Simulation summary

DFT (r2SCAN) predicts that PbGe3S4 (Pm, monoclinic) has a bulk modulus K of 26 GPa.